DFT results

According to r²SCAN+rVV10, trigonal Pb₂GeBr₆ (P3̄1m) has a unit-cell parameter a of 7.370 angstrom, a cell parameter along the c axis of 6.366 angstrom, a density ρ of 5.359 g cm⁻³, a mean nearest-neighbor separation of 2.878 angstrom and a mean layer spacing of 6.366 angstrom. At the optB88-vdW level, Ca_Y (13-fold site) in tetragonal MgY₂ (P4/mmm) (1 in 16) (remark: doubtful: it includes the strain energy of another functional's geometry) shows a ΔE_sub of 0.19 eV. According to r²SCAN+D3(BJ)-ATM, the (110) facet of tetragonal IrRh₄ (I4/m) (8.5 Å film) has a surface energy of 3.07 J/m². According to r²SCAN+rVV10, trigonal PtSeS (P3m1) (remark: doubtful: it includes the strain energy of another functional's geometry) has an enthalpy of mixing ΔH_mix from the P3̄m1 end members PtSe₂ and PtS₂ of 11.83 meV per atom. At the r²SCAN+rVV10 level, Au substituting for Pt in MnPt2Ag (P2/m) (1 in 16) shows a density of states within about 0.4 eV of the Fermi energy of 0.460 states/eV per atom, a total spin magnetic moment of the cell of 0.000 Bohr magnetons and a maximum site-projected spin moment of 4.104 Bohr magnetons. According to HSE06 hybrid DFT, Na_Ba in scheelite-type barium molybdate (I4₁/a) (1 in 4) (remark: doubtful: it includes the strain energy of another functional's geometry) has a ΔE_sub of 6.78 eV. At the HSE06 hybrid DFT level, Mn_Si in zinc silicate phase II (1 in 4) (remark: doubtful) shows a computed largest energy gap near the Fermi level of 2.005 eV. In the lab, undoped Zn2SiO4 (willemite, R-3) shows a band gap of 5.4 eV. According to HSE03, the (112̄0) facet of hexagonal IrCo₂Ni (P6̄m2) (7.8 Å film) has a density of states within about 0.2 eV of the Fermi energy of 0.293 states/eV per atom, a spin polarization around the Fermi energy of -8.09 % and a maximum site-projected spin moment of 2.258 Bohr magnetons. At the r2SCAN meta-GGA level, orthorhombic CaLaAgSi₃ (Fmmm) shows a unit-cell parameter a of 8.333 angstrom, a lattice constant b of 8.782 angstrom and a cell parameter along the c axis of 14.48 angstrom. According to r²SCAN+rVV10, Li_Ca[0] in rhombohedral LiCaCl₃ (R3c) (40-atom cell, from the pure elements) has a formation energy E_f of 5.39 eV. At the PBEsol+SOC level, the (110) facet of cubic MoMnFeAl (F4̄3m) (4.1 Å film) shows a surface energy of 2.69 J/m². At the r2SCAN meta-GGA level, a neutral O interstitial in RuAgO3 (Pmmm) (30-atom cell) shows a density of states within about 0.4 eV of the Fermi energy of 0.516 states/eV per atom. According to HSE06 hybrid DFT, Cl_Te (site 1 of 3) in trigonal Zr₅Te₆ (P3̄m1) (1 in 18) has a ΔE_sub of 0.10 eV. At the r²SCAN-L level, Yb_Ir[0] in cubic YbIr₂ (Fd3̄m) (24-atom cell) shows a density of states within about 0.4 eV of the Fermi energy of 0.680 states/eV per atom. At the HISS+SOC level, a nanosheet of monoclinic ordered HfS₁.₅Se₀.₅ (Pm) (2 layers) shows a VBM depth below vacuum of 6.91 eV. According to r2SCAN meta-GGA, the (100) facet of tetragonal Hf₄AlP (I422) (13.1 Å film) has a work function of 3.15 eV. According to DFT (PBEsol), the (100) facet of orthorhombic K₂CuVSe₄ (Fddd) (4.2 Å film) has a maximum site-projected spin moment of 2.302 Bohr magnetons. According to HISS, the (010) surface of AgInTiS3 (Cmcm) (15.1 Å film) has a computed VBM–CBM gap of 0.57 eV. According to DFT (PBEsol), the (10-10) surface of MgIrGe (P-62m) (11.4 Å film) has a work function of 4.12 eV. At the DFT (PBEsol) level, cubic Cs₄Ta₃BiO₁₂ (Im3̄m) shows an atomic volume of 14.3 Å^3/atom. According to r2SCAN meta-GGA, the (100) facet of orthorhombic CaTi₂N₃ (Immm) (9.9 Å film) has a surface energy of 1.83 J/m². At the HSE06 hybrid DFT level, the (100) facet of orthorhombic PbBrI (Pnma) (8.7 Å film) (remark: doubtful: it includes the strain energy of another functional's geometry) shows a surface energy of 0.06 J/m². According to rev-vdW-DF2, rhombohedral NbS₂H (R3m) has an orientationally averaged effective hole mass (harmonic average) of 1.014 m₀. According to DFT (PBEsol), the (100) surface of Cs2GeCl5Br (I4mm) (7.3 Å film) has a VBM depth below vacuum of 6.74 eV.